formula & symmetry & system & functional & remark & result \\
\hline
amorphous ZrO2 on amorphous Al2O3 & - & Zr atom (bonded to 6 O at 2.01 to 2.15 Å; 2.2 Å from the defect's centre; 4.7 Å into the amorphous ZrO2 from the other interface) at an O vacancy (charge +2; 5.5 Å into the amorphous ZrO2 from the interface) in a stack & PBEsol ΔSCF on HSE06 geometries & atoms' shifts narrowly missed their lab check; one small model of the interface; includes a wider rearrangement of the stack & Zr 3d core-level shift with respect to the mean binding energy in the interior of a-ZrO$_{2}$ without the defect -0.05 eV; initial-state term of the Zr 3d XPS chemical shift, measured from the mean peak position within the amorphous ZrO$_{2}$ layer of the model without the defect -0.09 eV; final-state contribution to the Zr 3d core-level shift relative to the mean line inside defect-free amorphous ZrO$_{2}$ 0.04 eV \\
hexagonal La2O3 & P-3m1 & Zr on La's site next to a vacancy of La, charge -2, atom: Zr with 5 O at 2.00 to 2.17 Å, part of the defect & r2SCAN ΔSCF & such values missed their lab check, which had only other elements & Zr 3d binding energy minus that of zirconium substituting for lanthanum in charge state +1 -0.59 eV; initial-state Zr 3d binding-energy shift with respect to the Zr_La defect with charge +1 -0.67 eV; final-state contribution to the Zr 3d core-level shift relative to Zr on the La site in charge state +1 0.08 eV \\
layer of (100)-oriented o-Hf$_{0.5}$Zr$_{0.5}$O$_{2}$ with an amorphous SiO$_{2}$ underlayer & - & Zr atom (bonded to 1 H at 2.02 Å and 6 O at 2.15 to 2.33 Å; bonded to the added H; 1.5 Å into the orthorhombic Hf0.5Zr0.5O2 from the interface) at an O vacancy with added H (charge 0; spin moment 1 μB; 0.7 Å into the orthorhombic Hf0.5Zr0.5O2 from the interface) in a stack & HSE06 ΔSCF & atoms' shifts narrowly missed their lab check; one small model of the interface; the alloy is an ordered stand-in; the mean of any spin-split line & Zr 3d binding energy shift with respect to the same atom without the defect -1.62 eV \\
monoclinic ZrO$_{2}$ & - & Tc$_{\mathrm{Zr}}$ defect, charge +3, atom: Zr with 7 O at 2.04 to 2.34 Å, 4.0 Å from the defect & HSE06 ΔSCF on r2SCAN geometries & such values missed their lab check, which had only other elements & Zr 3d BE shift vs. pristine crystal 0.72 eV \\